formula; space group; experiment; method; result
TlAl4As3S2; I4_1md; -; r²SCAN+rVV10; "calculated density 4.23 g/cm³; cohesive energy 3.97 eV/atom"
Sm2NiSb4; P-4m2; -; DFT (r2SCAN); "calculated density 7.78 g/cm³; energy relative to competing phases 18 meV atom⁻¹; electronic DOS g(EF) 0.45 per eV per atom"
Re2TeSe3; P-1; -; r²SCAN+rVV10; "calculated density 9.07 g/cm³; energy relative to competing phases 23 meV atom⁻¹; cohesive energy 4.79 eV/atom"
scheelite SrWO4; I4_1/a; density = 6.35 g/cm³ (scheelite, calculated from X-ray cell); r²SCAN+rVV10; "calculated density 6.44 g/cm³; energy relative to competing phases -106 meV atom⁻¹; cohesive energy 6.55 eV/atom"
C15 ZrV2; -; density = 6.4 g/cm³; DFT (r2SCAN); "calculated density 6.28 g/cm³; energy relative to competing phases 63 meV atom⁻¹; cohesive energy 4.95 eV/atom; electronic DOS g(EF) 1.42 per eV per atom"
Y3Cu4Si4; Immm; -; DFT (r2SCAN); "calculated density 5.71 g/cm³; energy relative to competing phases 13 meV atom⁻¹; cohesive energy 4.91 eV/atom; electronic DOS g(EF) 0.20 per eV per atom"
Rb2P2S6; Immm; -; r²SCAN+rVV10; "calculated density 2.65 g/cm³; energy relative to competing phases -62 meV atom⁻¹; cohesive energy 3.54 eV/atom"
BaSrH4; Pmc2_1; -; rev-vdW-DF2; "calculated density 3.88 g/cm³; energy relative to competing phases 8 meV atom⁻¹"
Cs3SrH5; P4/mmm; -; DFT (r2SCAN); "calculated density 3.23 g/cm³; energy relative to competing phases 15 meV atom⁻¹; cohesive energy 2.10 eV/atom"
BeTiN2; P-3m1; -; r²SCAN+rVV10; "calculated density 3.70 g/cm³; energy relative to competing phases 225 meV atom⁻¹; cohesive energy 5.92 eV/atom"
BaLaGa; Cmcm; -; r²SCAN+rVV10; "calculated density 4.97 g/cm³; cohesive energy 3.55 eV/atom"
Tl2CdO2Cl4; C2/m; -; r²SCAN+rVV10; "calculated density 5.86 g/cm³; energy relative to competing phases 16 meV atom⁻¹; cohesive energy 2.94 eV/atom"
Ra2ScGaO5; Cmcm; -; DFT (r2SCAN); "calculated density 7.46 g/cm³; energy relative to competing phases -32 meV atom⁻¹; cohesive energy 5.62 eV/atom"
YAl3C3; P63/mmc; -; DFT (r2SCAN); "calculated density 3.91 g/cm³; energy relative to competing phases -80 meV atom⁻¹; cohesive energy 5.82 eV/atom"
GaAlS3; Cc; -; r²SCAN+D4; "calculated density 2.99 g/cm³; energy relative to competing phases 14 meV atom⁻¹"
B2 ZrPd; -; -; DFT (r2SCAN); "calculated density 8.82 g/cm³; cohesive energy 5.47 eV/atom; electronic DOS g(EF) 1.085 per eV per atom"